Calculated properties

Calculations on C14H22CuN4 [P-1, #2] with HSE06+D3(BJ) (remark: doubtful: the cell isn't fully relaxed) yield a lowest optical phonon at the zone centre (negative if imaginary) of -31.01 cm⁻¹.

With r2SCAN-L, we obtain for Mg2ZrCu [I4/mmm, #139] a volume of 19.0 Å³ per atom.